{"formula": "tetragonal PbTiO3", "sg": "P4mm", "case": "-1% biaxial strain in the (110) plane", "expt.": "unstrained PbTiO3 (tetragonal, P4mm): highest zone-centre phonon = 794 cm⁻¹ (single crystal, A1(LO3) mode, Raman)", "xc": "PBEsol", "remark": "without LO-TO splitting", "top zone-centre optical mode [cm^-1]": 664}
{"formula": "monoclinic Au3PdPt8", "sg": "C2/m", "xc": "r2SCAN", "bulk modulus K [GPa]": 227}